Task: estimate the HSE06 result for Ti on Hf's site next to a vacancy of O in monoclinic HfO2 (P21/c) (charge -1, spin 1/2, on the O site with 3 Hf at a mean 2.08 Å, about C1 symmetry, nucleus: O with 2 Hf at 2.02 to 2.03 Å and 1 Ti at 2.06 Å, 2.06 Å from the atom with the most spin).
Answer: net p spin on the atom (in its PAW sphere) -0.005 electrons

Q: What does HSE06 give for the Nb_Si defect in quartz (silicon dioxide) (P3_221) (charge -1, spin 1, about C2 symmetry, nucleus: O with 2 Si at 1.60 to 1.63 Å, 3.52 Å from the atom with the most spin, mean of 2 alike)?
A: The net p spin on the atom (in its PAW sphere) is 0.002 electrons.